Calculated properties

With HSE06, we obtain for ilmenite-type zinc metasilicate a calculated minimum direct band gap of 6.27 eV.

Calculations on ZrAl3ZnN5 (R3m, rhombohedral) with r2SCAN+rVV10 yield a calculated minimum direct band gap of 2.40 eV.

Calculations on GaBaGeH (P3m1, trigonal) with HSE06 yield a calculated electronic band gap of 0.87 eV.

With PBEsol, we obtain for In4HgNi (Cmmm, orthorhombic) (wavelength: 633, thickness: 10) a spectrally averaged (700–1350 nm) volume-normalised absorption of a small nanosphere in water of 2.4 μm² per μm³ and a mean imaginary relative permittivity ε″ due to interband transitions in the 800–2500 nm range of 68.4.

With r2SCAN+rVV10, we obtain for Sn2KCsF6 (R3, rhombohedral) a heat of formation of -2.69 eV per atom.

Calculations on ZnCaPCl (P63mc, hexagonal) with r2SCAN+rVV10 yield a heat of formation of -1.48 eV per atom.

Calculations on CdPt3O6 (Cmmm) with r2SCAN, of the electrons alone, at long wavelengths yield an index of refraction (n) of 3.360 and a birefringence Δn of 0.735.

With G0W0 with the Bethe-Salpeter equation (from r2SCAN), we obtain for AgBa2RbO4 (I4/mmm, tetragonal) a calculated G0W0+BSE optical gap of 2.54 eV, a G0W0-BSE energy of the first direct exciton of 2.54 eV and a binding energy E_b of the lowest singlet exciton (G₀W₀ bands) of 1.22 eV.